Q: What does r2SCAN give for the CrB-type strontium monosilicide(010) surface (Sr-terminated, with Si beneath)?
A: The tensile surface stress averaged over directions is 0.9 N/m.

Task: estimate the r2SCAN result for the AuIn2(100) surface [P21/m, monoclinic] (In-terminated, with In and Au beneath).
Answer: tensile surface stress averaged over directions -0.1 N/m

Task: estimate the r2SCAN result for the η-Ti3N2(01-12) surface (Ti-terminated, with N, Ti and N beneath).
Answer: tensile surface stress averaged over directions 1.3 N/m

Q: What does r2SCAN give for the EuPt4In(110) surface [F-43m, cubic] (terminated by half a layer of Pt, with EuPt2In beneath)?
A: The tensile surface stress averaged over directions is 1.1 N/m.

Task: estimate the r2SCAN result for the Mn3ZnC(111) surface [Pm-3m, cubic] (terminated by half a layer of C, with Mn3Zn beneath).
Answer: tensile surface stress averaged over directions 1.0 N/m

Q: What does r2SCAN give for the Ti6N(2-1-11) surface [P-31m, trigonal] (terminated by 3 Ti, with N beneath)?
A: The tensile surface stress averaged over directions is 1.6 N/m.

Task: estimate the r2SCAN result for the (010) surface of Rb3AuPb4 [Pmmn] (ending in half a plane of Rb over Pb) (remark: The ionisation energy lies outside the usual range, so it may be wrong).
Answer: tensile surface stress averaged over directions 0.1 N/m

Task: estimate the r²SCAN+rVV10 result for the GST124(010) surface [Pbam, orthorhombic] (Te-terminated, with Sb beneath).
Answer: tensile surface stress averaged over directions 0.1 N/m